Calculated properties

hexagonal GeSi (No. 187)
functional: r2SCAN
remark: signs depend on the cell's orientation
electronic term of the EO tensor element r22: 0.04 pm/V

α-quartz BeF2 (P3121)
functional: r2SCAN
remark: signs depend on the cell's orientation
electronic term of the EO tensor element r11: -0.07 pm/V
electronic term of the EO tensor element r41: 0.00 pm/V

tetragonal Mg₂SeS (No. 115)
functional: r2SCAN
remark: signs depend on the cell's orientation
electronic term of the EO tensor element r51: -0.59 pm/V
electronic term of the EO tensor element r13: -0.59 pm/V

33R-SiC (R3m)
functional: r2SCAN
remark: signs depend on the cell's orientation
electronic term of the EO tensor element r51: 0.53 pm/V
electronic term of the EO tensor element r13: 0.55 pm/V
electronic term of the EO tensor element r33: -0.92 pm/V
electronic term of the EO tensor element r22: -0.07 pm/V

tetragonal Al₂CuAgS₄ (No. 121)
functional: r2SCAN
remark: signs depend on the cell's orientation
electronic term of the EO tensor element r63: -0.65 pm/V
electronic term of the EO tensor element r41: -0.60 pm/V

monoclinic Al₂GaN₃ (No. 8)
functional: r2SCAN
remark: signs depend on the cell's orientation
electronic term of the EO tensor element r51: 0.02 pm/V
electronic term of the EO tensor element r11: 0.22 pm/V
electronic term of the EO tensor element r13: 0.02 pm/V
electronic term of the EO tensor element r21: 0.01 pm/V
electronic term of the EO tensor element r33: -0.03 pm/V
electronic term of the EO tensor element r62: 0.01 pm/V